amorphous Si₃N₄ film surface with NH₂ and NH site densities of 4.3 and 4.3 nm⁻², respectively, reaction N-H* + SiH3Cl → N-SiH3* + HCl, 10 Pa gas pressure, 1.16 nm² cell by transition-state theory on r2SCAN+rVV10 (remark: this method missed its lab check on sticking probabilities; its edge-sharing tetrahedra may be unusually reactive; one patch of a glass that a learned potential made; the slab has a lower form) → Arrhenius activation energy referenced to the adsorbed state at 250 °C 0.66 eV, log10 A (s⁻¹), reaction from the adsorbed state, 250 °C 12.9, log10(k/s⁻¹) from the adsorbed state at 250 °C 6.5, log10 of the reactive sticking coefficient at 250 °C -3.6
gaseous CHClBr2⁺, doublet, rearranged, cation of: dibromochloromethane by ωB97X-D3(BJ) → Hirshfeld atomic charge of C 0.02 e, Hirshfeld atomic charge of H 0.11 e, Hirshfeld atomic charge of Cl 0.13 e, per-atom Br Hirshfeld charge 0.37 e, C Hirshfeld spin population 0.02, H Hirshfeld spin population 0.00
bare (0001)-oriented ruthenium surface, C atom (bonded to H and 2 C, and to 2 Ru of the surface) of intact adsorbed (benzene)(1,3-cyclohexadiene)ruthenium, at a coverage of 0.99/nm² by PBEsol ΔSCF on r2SCAN+rVV10 geometries (remark: not checked against measurements; partly dissociated, with a bond stretched by over 18%; at best metastable, as a reacted form is lower) → core-level C 1s binding-energy shift (relative to C bonded to H, 2 C and Ru in gaseous Ru(C6H6)(chd), 1.41, 1.42 and 2.24 Å from its heavy neighbours, after adding the adsorbate-free surface's work function) -0.40 eV
Pt (111), bare, reaction Mo(NMe2)4 → Mo(NMe2)3* + NMe2* (Mo(NMe2)4 = tetrakis(dimethylamido)molybdenum), slab cell with a surface area of 1.07 nm² by RPBE//r2SCAN+rVV10 (remark: not checked against measurements; its electronic state is in doubt; other bonds change too) → reaction energy from the separated reactants to the adsorbed products, with the surface annealed 0.11 eV